Compound & Symmetry & Theory & Theoretical VBM–CBM gap [eV] \\
\hline
Ga2MgGe2O8 & Cmce & HSE06 & 4.10 \\
CaNi2P2 (calcium nickel phosphide) & I4/mmm & PBEsol & 0.00 \\
Ti2NS2I & P21/m & optB86b-vdW & 0.00 \\
BaH2SI2 & Pnma & HSE06 & 4.28 \\
SrMgHgP2 (strontium magnesium mercury phosphide) & P21/m & r2SCAN & 0.75 \\
In2Te3S2 & Cmc21 & HSE06 & 1.37 \\
Ba3Mn2Cd4Sb6 & I4/mmm & r2SCAN+rVV10 & 0.23 \\
PbZnS2 (lead zinc sulfide) & Pnma & HSE06 & 2.53 \\